Simulation summary

* HBr adsorbed on the Mo(321) surface: rev-vdW-DF2 adsorption zero-point energy difference, adsorbed minus free state 0.02 eV, net charge of the adsorbed species by Bader analysis -0.09 e, adsorption-induced work function change at a coverage of one adsorbate per 1.11 nm² -0.50 eV, harmonic ν_max of the adsorbate 1891 cm-1